Computed values

[PET-OMAD-S (machine-learned potential)] BaAl2C2 (P-3m1): mean atomic volume = 15.1 Å³/atom
[hybrid DFT (HSE06)] orthorhombic Zn₃HgTe₄ (Pmm2, No. 25): ΔE_f = -0.53 eV per atom